ZrB$_2$ in P6/mmm, Cd solute, Δμ$_i$ ≤ 0 and vacancy E$_f$ ≥ 0 as the only bounds on the rich limits, no limits from other compounds
functional: optB86b-vdW on r2SCAN geometries
remark: the same calculation in r2SCAN missed its lab check; may not be converged with the cell's size; this route is in doubt
equilibrium activation energy Q for diffusion via Zr vacancies in the Zr-rich limit, measured from its lowest-energy site: 11.31 eV
equilibrium activation energy for diffusion by the Zr vacancy mechanism, relative to its most stable site (B-rich limit): 7.27 eV

ZrC in Fm$\bar{3}$m, Nb solute, Δμ$_i$ ≤ 0 and vacancy E$_f$ ≥ 0 as the only bounds on the rich limits, no limits from other compounds
functional: RPBE on r2SCAN geometries
remark: the same calculation in r2SCAN missed its lab check; this route is in doubt
equilibrium activation energy Q for diffusion via Zr vacancies in the Zr-rich limit, measured from its lowest-energy site: 11.23 eV
equilibrium activation energy for diffusion by the Zr vacancy mechanism, relative to its most stable site (C-rich limit): 10.36 eV